First-principles data

At the GFN1-xTB (tight binding) level, InGa4P5 (Cm) shows a lowest zone-centre optic mode frequency (negative when imaginary) of 62.15 cm⁻¹.